{"formula": "AlB4N5", "sg": "I-4m2, tetragonal", "case": "under 10 GPa pressure", "xc": "TM", "calculated E_gap [eV]": 3.21}
{"formula": "Ruddlesden-Popper Ba2SnO4", "sg": "I4/mmm", "case": "+1% uniaxial strain along [110]", "xc": "AM05", "average high-frequency dielectric constant": 4.267, "orientationally averaged refractive index in the long-wavelength limit": 2.066}
{"formula": "Li2BeSiSe4", "sg": "I-4, tetragonal", "xc": "r2SCAN+D3(BJ)", "directional harmonic mean hole mass ⟨1/m_h*⟩⁻¹ [m_e]": 0.497}
{"formula": "TaNiSi", "sg": "P-6m2, hexagonal", "xc": "RPA@r2SCAN", "heat of formation [eV atom⁻¹]": -0.48}
{"formula": "Cu4SnGeS6", "sg": "Cm, monoclinic", "case": "biaxially strained by +2% in the (100) plane", "xc": "DFT-PBEsol", "strain energy [meV per atom]": 7.084, "mean in-plane stress σ_∥ (positive = tensile) [GPa]": 2.973}
{"formula": "Ta4Au", "sg": "Fmmm, orthorhombic", "case": "biaxially strained by -3% in the (010) plane", "xc": "DFT-HSE06", "volume per atom [Å^3/atom]": 17.4}
{"formula": "3R-MoS2", "sg": "R3m", "case": "+3.6% shear strain between [1-100] and [0001]", "xc": "r2SCAN+D3(BJ)", "calculated E_gap [eV]": 0.99}
{"formula": "Ca2RhSi", "sg": "Amm2", "xc": "PET-OMAD-S (machine-learned potential)", "lowest zone-centre optic mode frequency (negative when imaginary) [cm-1]": 111.9}